tetragonal BaCu2O2 in I41/amd; r2SCAN+D3(BJ); calculated max. energy gap near E_F 1.591 eV; calculated E_LUMO − E_HOMO 1.591 eV
orthorhombic La2Co5B4 in Fmmm, Fe-on-Co substitution (site 2 of 3), site fraction 1/15; r2SCAN+rVV10; electronic density of states near the Fermi level (within about 0.4 eV) 0.377 states/eV per atom
triclinic Ba2LaRuO6 in P-1; TASK (remark: not the ground state); calculated max. energy gap near E_F 1.332 eV; calculated E_LUMO − E_HOMO 1.332 eV
PtRhNiAl3 in I4/mmm; OFR2; heat of formation -0.88 eV per atom